Computed values

Crystal & Space group & Case & Functional & Remark & Top optical phonon [cm⁻¹] & expt. \\
\hline
hexagonal NiCo₆Ge & P-6m2, no. 187 & - & PET-OMat-S (machine-learned potential) & without LO-TO splitting & 278 & - \\
CaAu4Bi4 & I4/m & - & GGA-PBEsol & without LO-TO splitting & 184 & - \\
hexagonal ordered Hf₀.₅Ti₀.₅As₀.₅Sb₀.₅ & P6₃mc, no. 186 & - & GGA-PBEsol & without LO-TO splitting & 264 & - \\
FePt2Ni8 & C2/m & - & EAM (force field) & without LO-TO splitting & 296 & - \\
tetragonal Re₄Fe₂PtCo₃ & P4mm, no. 99 & - & PET-OMat-S (machine-learned potential) & without LO-TO splitting & 236 & - \\
monoclinic C₃₄H₂₈N₄ & C2/m, no. 12 & - & HSE06+D3(BJ) & without LO-TO splitting & 3251 & - \\
rhombohedral WTi₂Si₂C₅ & R3m, no. 160 & - & PET-OMAD-S (machine-learned potential) & without LO-TO splitting & 790 & - \\
monoclinic PbWS₂Se₂ & C2/m, no. 12 & - & rVV10 & without LO-TO splitting & 320 & - \\
Hf3ZrO8 & Amm2 & +3% biaxial strain in the (001) plane & r²SCAN & without LO-TO splitting & 647 & - \\
gray As & R-3m & -1% uniaxial strain along [1-100] & PET-OMAD-S+D3(BJ) (machine-learned potential) & doubtful: it relaxed to a cell whose proportions differ from the given one's by over 8%; without LO-TO splitting & 228 & unstrained As (A7, R-3m): highest zone-centre phonon = 257 cm⁻¹ (A1g mode, approximate, Raman spectroscopy) \\
tetragonal CaPt₂GaPb & P4/nmm, no. 129 & - & SOGGA & without LO-TO splitting & 209 & - \\
TaWAl10 & P312 & - & GGA-PBEsol & without LO-TO splitting & 394 & - \\
rhombohedral As₂S₂Se & R-3m, no. 166 & - & rev-vdW-DF2 & without LO-TO splitting & 318 & - \\
rhombohedral MgScAlHfO₆ & R3, no. 146 & - & MACE-MPA-0 (machine-learned potential) & without LO-TO splitting & 668 & - \\
monoclinic ordered BaCa₂Si₁.₅Ge₀.₅O₇ & Pm, no. 6 & - & MACE-MPA-0 (machine-learned potential) & without LO-TO splitting & 927 & - \\
tetragonal Co₅Al₄Pb & P4/mmm, no. 123 & - & PET-OMat-S (machine-learned potential) & without LO-TO splitting & 391 & - \\
rhombohedral CaSiCl₆ & R-3, no. 148 & - & PET-MAD-S 1.6 (machine-learned potential) & without LO-TO splitting & 391 & - \\
GaAl5SbAs5 & Pmm2 & - & GFN1-xTB (tight binding) & without LO-TO splitting & 378 & - \\
PbHgTe2 & P4/mmm & - & PET-OMat-S (machine-learned potential) & without LO-TO splitting & 96 & - \\
monoclinic AgHg₂GaS₂Se₂ & Cm, no. 8 & - & SevenNet-0+D3(BJ) (machine-learned potential) & without LO-TO splitting & 333 & - \\
rhombohedral ordered CuAl₀.₅Ga₀.₅O₂ & R-3m, no. 166 & - & GAM & without LO-TO splitting & 722 & - \\
monoclinic Zn₆S₂Se₃Te & Pm, no. 6 & - & PET-MAD-S 1.6 (machine-learned potential) & without LO-TO splitting & 301 & - \\
tetragonal CoRu₂Ni & P4/mmm, no. 123 & - & PET-OMat-S (machine-learned potential) & without LO-TO splitting & 233 & - \\
Pu2O2Te & P-3m1 & - & MACE-MPA-0 (machine-learned potential) & without LO-TO splitting & 351 & - \\